Task: estimate the CAM-B3LYP result for F4 Ni1 Tl1 (I41/a, tetragonal).
Answer: calculated energy gap at the CAM-B3LYP level 5.15 eV